Computed values

Crystal, Case, Functional, Remark, Wiberg bond index of the Ge–H bond to the leaving group, Intrinsic atomic orbital (IAO) charge on the Ge center [e], Intrinsic atomic orbital (IAO) charge of the departing hydrogen [e], Ge-O WBO (bond being formed)
the transition state in the aqueous oxidation of the Ge-H bond of GeH3-H by H2O2 with HCl, "3 further explicit waters, etchant at 1 mol/L, its parts already together, one-step oxidation; at this point: Ge-O forms, H-O forms, Ge-H breaks and O-O breaks", ωB97M-V/SMD//B3LYP-D4, "probably too high, as this functional overestimates saddles with a long O-O bond", 0.68, 0.49, -0.01, 0.12
transition state in the aqueous oxidation of the Ge-H bond of Ge(SiH3)3-H (a cluster model of SiGe) by H2SO5, "3 further explicit waters, etchant at 1 mol/L, its parts already together, one-step oxidation; at this point: Ge-O forms, H-O forms, Ge-H breaks, O-O breaks and 2 H transfers", ωB97M-V/SMD//B3LYP-D4, "probably too high, as this functional overestimates saddles with a long O-O bond", 0.70, -0.09, 0.03, 0.10